Simulation summary

We ran HSE06 on the carbon-germanium pair (C_O–Ge_Zr) in monoclinic zirconium(IV) oxide (charge +1, spin 1/2, on the O site with 4 Zr at a mean 2.21 Å, about C1 symmetry, nucleus: O with 3 Zr at 2.09 to 2.22 Å, 2.83 Å from the atom with the most spin) (remark: this charge is never the stable one) and found that its p contribution to the site's PAW-sphere spin magnetisation is 0.005 electrons. When a Ga atom (bonded to 4 O; 2.46 Å from the defect) at interstitial H (charge +1; as a hydroxyl; nearest metals Ga at 2.4 Å, Ga at 2.5 Å, In at 2.6 Å, Ga at 2.7 Å and In at 3.0 Å) in a-In–Ga–Zn–O with cation ratio In:Ga:Zn = 1:2:1 is calculated with LAK on r2SCAN geometries (remark: such values missed their lab check; a learned potential made the glass), the ⁷¹Ga C_Q is 15.5 MHz. We ran one-shot HSE06 on r2SCAN+rVV10 orbitals and geometries on an unsupported 6-cation-layer (100) slab cleaved from ferroelectric o-HfO₂ (Pca21) (polar axis c, 1×2 cell, bare, 2 Nd for Hf and 1 O vacancy per 51 Å² cell, dopants in the middle layers) (remark: not checked against measurements; the doped film is only metastable; the k-mesh can miss a band edge; 4f levels left out) and found that its ionization energy of the surface with the higher vacuum level is 8.44 eV, its ionization energy of the surface with the lower vacuum level is 7.67 eV, its electron affinity (E_vac − EC), higher-E_vac face is 4.19 eV, its electron affinity of the surface with the lower vacuum level is 3.43 eV and its calculated energy band gap (counting any surface states) is 4.25 eV. When the band of the rock of CH3 bonded to Al (the lower in wavenumber of 2 such; 2 modes per cell) at the reacting site after the step Si-H* + AlMe3 → Si-AlMe2* + CH4 on Si(100)-(2×1), with one H on each dimer atom (1.2 nm² cell) is calculated with GGA-PBEsol (remark: not checked against measurements; the product may have lower forms), the IR band intensity per simulation cell (electric field along the surface normal) is 0.5 km/mol. When Ru on In's site in bixbyite In2O3 (Ia-3) (on the In site with 6 O neighbours at a mean 2.18 Å, net spin 2 μB at charge +1 and 1 μB at charge 0) is calculated with HSE06 + one-dimensional multiphonon theory (remark: the carrier changes its orbital on the way; a real capture probably passes through an excited state; other routes probably dominate; such values missed their lab check badly, and real capture can be far faster), the electron capture cross section by direct multiphonon emission at room temperature for the defect in charge state +1 is 5.4e-19 cm², the electron capture cross section by direct multiphonon emission at 150 K for the defect in charge state +1 is 2.1e-19 cm², the electron capture cross section by direct multiphonon emission at 450 K for the defect in charge state +1 is 9.8e-19 cm², the direct multiphonon rate coefficient for electron capture at room temperature into the defect with initial charge q = +1 is 1.4e-11 cm³/s and the thermal activation energy of σn near 300 K, electron capture at q = +1 is 0.04 eV. When an O atom (bonded to 3 In; to 3 In and 1 Zn without the defect; 3.19 Å from the defect) at interstitial H (charge +1; as a hydroxyl; nearest metals Zn at 2.3 Å, Zn at 2.4 Å, Zn at 2.5 Å, Zn at 2.6 Å and In at 2.8 Å) in a-In–Ga–Zn–O with cation ratio In:Ga:Zn = 1:3:6 is calculated with LAK on r2SCAN geometries (remark: such values missed their lab check; a learned potential made the glass; includes a lasting rearrangement of the glass), the C_Q (e²qQ/h) of ¹⁷O is 4.14 MHz. When the gas-phase ligand exchange Ir(acac)(cod) + TiCl4 → Ir(cod)Cl + Ti(acac)Cl3 (acac: acetylacetonate, cod: 1,5-cyclooctadiene) is calculated with ωB97X-D3(BJ), the entropy change at 298 K and 1 bar from the separated reactants to the singlet activated complex of step 1 of 2 is -192.6 J/(mol K) and the ΔZPE‡ relative to separated reactants (singlet path, step 1 of 2) is 2.5 kJ/mol. We ran HSE06 on O_i close to the Si(110)–SiO₂ boundary (host a-SiO₂, depth from interface 1: 4.8 Å, bonded neighbors: 2 Si at q = 0, 2 Si at q = -2) (remark: one site in one model; the defect moves or rebonds away from this site; its depth differs with its charge) and found that its total spin magnetic moment (q = -2) is 0.00 μB, its shortest bond length of the O atom, to Si, charge state -2 is 1.638 Å and its q_IAO(O), charge state -2 is -0.93 e.